Simulation summary

Crystal  Symmetry  Functional  Net moment [μB per atom]
Ti22Ta2O49  Pmm2  r2SCANh  0.00
Zr3TeO8  Pca21  r2SCAN  0.00